DFT results

r²SCAN+rVV10 gives the etch step (*O)SiF3 + HBr(g) → *OH + SiBrF3(g) (HBr breaking the last Si-O back bond; once the site has reacted with 2 HF) on amorphous SiO2 with 4.1 OH per nm² (at the Si that starts bonded to F at 1.56, F at 1.57, F at 1.57 and O at 1.60 Å, whose 1.60 Å bond breaks, 1.45 nm² cell) (remark: one patch of a glass that a learned potential made; one site of one small amorphous model; the surface is metastable, as it has a lower form) a product O-H bond length (new bond) of 0.98 angstrom.